{"compound": "Ba₂MnSi₂O₇Cl", "space_group": "P4bm", "method": "HSE06 hybrid DFT", "largest atom-resolved magnetic moment [μB]": 3.26, "J_s [T]": 0.00, "FM stabilisation energy against the most favourable competing order [meV per magnetic atom]": -28}
{"compound": "LaNiMn2N3", "space_group": "Immm", "method": "r2SCAN meta-GGA", "V/N [Å³ per atom]": 11.9}
{"compound": "AgGa2ZrO6", "space_group": "P2/c", "method": "r2SCAN meta-GGA", "calculated electronic band gap [eV]": 0.00}
{"compound": "Ga₃AlN₄", "space_group": "Pmn2₁", "method": "G0W0 with the Wannier-Mott model (from r2SCAN)", "remark": "with the binding by the Wannier-Mott model", "calculated G0W0+BSE optical gap [eV]": 4.11, "energy of the lowest-lying direct excitonic state at the G₀W₀+BSE level [eV]": 4.11, "experiment": "Al0.25Ga0.75N (alloy, amorphous): optical gap 4.1 eV (film, from transmission cutoff near 300 nm, UV-visible transmission)"}